Crystal & Symmetry & Case & Functional & Calculated band-gap energy [eV] \\
\hline
Ga3NP2 & Imm2 & - & B1WC & 1.20 \\
CdSiF6 & R-3 & - & HSE06 & 7.48 \\
SrZrN2 & R-3m, #166 & (0001) biaxial strain, ε = +1.2% & HSE06 & 1.21 \\
InGaSTe2 & Cc, #9 & - & TASK & 2.34 \\
Hf2SnSSe5 & P3m1 & - & OFR2 & 0.58 \\
LuHfZr2N & P4/mmm & - & HSEsol+SOC & 0.00 \\
Cs2LiSbBr6 & Fm-3m & - & GW (G0W0 from r2SCAN) & 3.96 \\
LaPtCu2 & R3m & - & HSE06 & 0.00 \\